Simulation summary

HfTa2Mn3, (110)-oriented film, about 9 Å thick, with Co for the outermost Mn by HSE → density of states within about 0.2 eV of the Fermi level 0.367 states/eV per atom
Heusler HoAu2In by GGA-PBEsol → density of states within about 0.2 eV of the Fermi level 2.094 states/eV per atom, mean Fermi velocity 2.018 10⁵ m/s, spin polarisation near the Fermi level -77.12 %, largest spin moment on one atom 3.570 μB
(0 1 0) orthorhombic Ta3Nb2Fe surface [Cmmm, orthorhombic], 13.5 Å film by r2SCAN+rVV10 → density of states within about 0.2 eV of the Fermi level 1.114 states/eV per atom, spin polarisation near the Fermi level 5.58 %, largest spin moment on one atom 2.099 μB
rhombohedral SrAuAg2 [R3m, rhombohedral] by MS0 → density of states within about 0.2 eV of the Fermi level 0.325 states/eV per atom, mean Fermi velocity 8.213 10⁵ m/s
Au3Ga2Al [Pmmn], (001) surface, 5.2 Å film by N12 → density of states within about 0.2 eV of the Fermi level 0.337 states/eV per atom
Ca3IrIn3Ge2 [P-62m], (10-10) surface, 6.3 Å film by optB88-vdW → density of states within about 0.2 eV of the Fermi level 0.850 states/eV per atom
(10-10) trigonal Sc3Pd2Ni surface [P-3m1, trigonal], 7.9 Å film by SG4 → density of states within about 0.2 eV of the Fermi level 0.890 states/eV per atom
(1 0 0) tetragonal Ag4Cu surface [P4/nmm, tetragonal], 11.4 Å film by HSE → density of states within about 0.2 eV of the Fermi level 0.262 states/eV per atom
V3Se4 [C2/m], (110) surface, 16.0 Å film by GGA-PBEsol (remark: not the ground state) → density of states within about 0.2 eV of the Fermi level 0.591 states/eV per atom, spin polarisation near the Fermi level 38.32 %, largest spin moment on one atom 1.806 μB
(0 1 0) orthorhombic TiMo3 surface [Cmmm, orthorhombic], 11.2 Å film by HSE → density of states within about 0.2 eV of the Fermi level 0.752 states/eV per atom
Co2NiCu2 [R-3m], (10-11) surface, 4.3 Å film by r²SCAN → density of states within about 0.2 eV of the Fermi level 0.627 states/eV per atom, spin polarisation near the Fermi level -49.77 %, largest spin moment on one atom 2.045 μB
BaPt2Zn4, (100)-oriented film, about 8 Å thick (on the ordered crystal's own axes), with Mg for the outermost Zn by LDA → density of states within about 0.2 eV of the Fermi level 0.380 states/eV per atom
trigonal RhPt2Ga2 [P-3m1, trigonal] by mTASK → density of states within about 0.2 eV of the Fermi level 0.192 states/eV per atom
(1 0 0) tetragonal NiAgCu2 surface [I4/mmm, tetragonal], 5.6 Å film by GGA-PBEsol (remark: doubtful) → density of states within about 0.2 eV of the Fermi level 0.606 states/eV per atom
Fr2BiF6 [P-3m1], (10-11) surface, 7.6 Å film by r2SCAN-L (remark: doubtful: the average over energy may be far from the value at the Fermi level itself, and can even change the other way) → density of states within about 0.2 eV of the Fermi level 0.576 states/eV per atom
MgAgBi [P4/nmm] by r²SCAN → density of states within about 0.2 eV of the Fermi level 0.146 states/eV per atom
(1 0 0) tetragonal Sc4CNO2 surface [I4/mmm, tetragonal], 11.2 Å film by HISS → density of states within about 0.2 eV of the Fermi level 0.135 states/eV per atom
TaNb2Mo3 [Cmm2] by rev-vdW-DF2 → density of states within about 0.2 eV of the Fermi level 0.668 states/eV per atom
(0001) hexagonal Ca3WN3 surface [P6_3/m, hexagonal], 7.5 Å film by r²SCAN (remark: doubtful) → density of states within about 0.2 eV of the Fermi level 0.243 states/eV per atom
(1 1 0) monoclinic Ca3Mg2Ga4 surface [C2/m, monoclinic], 12.4 Å film by BEEF-vdW → density of states within about 0.2 eV of the Fermi level 0.687 states/eV per atom
(1 1 0) tetragonal MgNi2Ga surface [P4/mmm, tetragonal], 8.3 Å film by HSE (remark: doubtful) → density of states within about 0.2 eV of the Fermi level 0.334 states/eV per atom
NbRu3Ni2Al4 [Amm2], (010) surface, 6.3 Å film by GGA-PBEsol → density of states within about 0.2 eV of the Fermi level 0.670 states/eV per atom
(1 0 0) tetragonal PuMn2Si2 surface [I4/mmm, tetragonal], 5.7 Å film by GGA-PBEsol (remark: doubtful) → density of states within about 0.2 eV of the Fermi level 1.956 states/eV per atom, spin polarisation near the Fermi level 45.76 %, largest spin moment on one atom 4.987 μB
(1 0 0) tetragonal YNi2B2C surface [I4/mmm, tetragonal], 3.5 Å film by LDA → density of states within about 0.2 eV of the Fermi level 0.563 states/eV per atom
(11-20) hexagonal Sc4SnC2Se surface [P-6m2, hexagonal], 8.5 Å film by GGA-PBEsol (remark: doubtful) → density of states within about 0.2 eV of the Fermi level 0.190 states/eV per atom
Hf2NiGeSi [C2/m] by BEEF-vdW → density of states within about 0.2 eV of the Fermi level 0.529 states/eV per atom
tetragonal BaMg2AuSi [I4mm, tetragonal] by HSE → density of states within about 0.2 eV of the Fermi level 0.339 states/eV per atom
Cr4Al, (110) film, about 9 Å thick ({310} on the underlying cubic axes) by HSE → density of states within about 0.2 eV of the Fermi level 0.288 states/eV per atom
(1 0 0) orthorhombic Nb5Ni surface [Cmmm, orthorhombic], 9.1 Å film by HSE → density of states within about 0.2 eV of the Fermi level 0.870 states/eV per atom
monoclinic ordered Sn0.5Ge0.5Se2 [P2/m, monoclinic] by rev-vdW-DF2 → density of states within about 0.2 eV of the Fermi level 0.226 states/eV per atom
MgAuSb [F-43m], (110) surface, 6.8 Å film by v2-sregTM → density of states within about 0.2 eV of the Fermi level 0.296 states/eV per atom
ZrTa2NbN4 [P4mm] by r2SCAN+D3(BJ)-ATM+SOC → density of states within about 0.2 eV of the Fermi level 0.404 states/eV per atom